Simulation summary

With DFT (r2SCAN), we obtain for hexagonal BaP2N4 [P-62m] a net spin moment of 0.00 Bohr magnetons per atom.
With DFT-PBE, we obtain for rhombohedral VB3 [R-3m] a net spin moment of 0.00 Bohr magnetons per atom.
Calculations on α-GeTe [R3m] with r²SCANh yield a net spin moment of 0.00 Bohr magnetons per atom.
Calculations on orthorhombic CaBaGe [Pnma] with DFT-PBE yield a net spin moment of 0.00 Bohr magnetons per atom.
Calculations on cubic BeNi2Ge [Fm-3m] with DFT (r2SCAN) yield a net spin moment of 0.00 Bohr magnetons per atom.
Calculations on rhombohedral MgAgLuTe3 [R3m] with DFT (r2SCAN) yield a net spin moment of 0.00 Bohr magnetons per atom.
Calculations on tetragonal Ga4Ir4Ca [P4/mmm] with DFT (r2SCAN) yield a net spin moment of 0.00 Bohr magnetons per atom.
Calculations on orthorhombic Cd2HgI6 [F222] with DFT-PBE yield a net spin moment of 0.00 Bohr magnetons per atom.
With DFT (r2SCAN), we obtain for rhombohedral NaPF6 (sodium hexafluorophosphate) [R-3] a net spin moment of 0.00 Bohr magnetons per atom.
Calculations on cubic Bi2RhU2 [Pn-3m] with r²SCAN+D4 yield a net spin moment of 0.96 Bohr magnetons per atom.
With DFT (r2SCAN), we obtain for U5As2S3 [R-3m] (remark: the magnetic order is undecided) a net spin moment of 0.76 Bohr magnetons per atom.
Calculations on tetragonal FeCuRb2Cl6 [I4/mmm] with hybrid DFT (HSE06) yield a net spin moment of 0.00 Bohr magnetons per atom.
Calculations on orthorhombic UOCl3 [Cmcm] with r²SCAN+rVV10 yield a net spin moment of 0.00 Bohr magnetons per atom.
Calculations on Ra2FeRuO6 [R-3m] with r²SCAN+U yield a net spin moment of 0.00 Bohr magnetons per atom.
Calculations on orthorhombic PdCs2S2 [Immm] with optB86b-vdW yield a net spin moment of 0.00 Bohr magnetons per atom.
With r²SCAN+U, we obtain for monoclinic Mg4Mn5As6O24 [C2] a net spin moment of 0.00 Bohr magnetons per atom.